With PBEsol, we obtain for Hf3Zr2N4 (C2/m, no. 12) a magnetic moment of 0.0 μB/atom.
Calculations on LaNi2As2 (P4/nmm) with r2SCAN yield a magnetic moment of 0.0 μB/atom.